First-principles data

- YHfB4 [P6/mmm]: r²SCAN DOS near EF (about ±0.2 eV) 0.209 states/eV per atom, Drude plasma energy ħω_p averaged over directions 5.513 eV, basal-plane Drude plasma energy ħω_p 5.744 eV, unscreened plasma frequency along c 5.021 eV, (ρλ)_avg over directions 12.76 10⁻¹⁶ Ω m², (ρλ)_ab 11.71 10⁻¹⁶ Ω m²
- NbAg2Cu [P4/mmm]: HSE06 DOS near EF (about ±0.2 eV) 0.301 states/eV per atom, near-EF spin polarization -17.19 %, largest local magnetic moment (spin contribution) 2.033 μ_B
- MoCr7 [I4/mmm], biaxially strained by -1% in the (001) plane: LDA DOS near EF (about ±0.2 eV) 0.761 states/eV per atom
- DyRu2P2 [I4/mmm]: r²SCAN DOS near EF (about ±0.2 eV) 0.547 states/eV per atom, near-EF spin polarization -38.85 %, largest local magnetic moment (spin contribution) 4.716 μ_B
- LuNi4Ge [F-43m]: optB88-vdW DOS near EF (about ±0.2 eV) 0.871 states/eV per atom
- Pd7In [I4/mmm], under uniaxial strain of +3% in the [100] direction, other dimensions fixed: PBEsol DOS near EF (about ±0.2 eV) 1.319 states/eV per atom, E_strain 8.949 meV per atom, axial stress under uniaxial loading (tensile positive) 6.067 GPa
- Zr4RuCu [Cmmm], biaxially strained by -0.5% in the (100) plane: HSE06 DOS near EF (about ±0.2 eV) 0.501 states/eV per atom, E_strain 0.663 meV per atom, average in-plane normal stress (+ tensile, − compressive) -1.079 GPa
- SrLaAgAl [F-43m], same cell size and shape as SrLaAgSn: vdW-DF-cx DOS near EF (about ±0.2 eV) 0.759 states/eV per atom, average vF 3.952 10⁵ m/s
- TiPd2 [I4/mmm], uniaxially strained by -1% along [001]: TPSS DOS near EF (about ±0.2 eV) 0.696 states/eV per atom, average vF 3.156 10⁵ m/s, E_strain 0.812 meV per atom, axial stress under uniaxial loading (tensile positive) -1.556 GPa
- Al5P3Bi2 [R3m], same cell size and shape as Al5P3Sb2: LDA DOS near EF (about ±0.2 eV) 0.096 states/eV per atom
- HfNbSn [I4/mmm]: rev-vdW-DF2 DOS near EF (about ±0.2 eV) 0.562 states/eV per atom
- Cu2VS4 [P-42m]: mBEEF DOS near EF (about ±0.2 eV) 0.802 states/eV per atom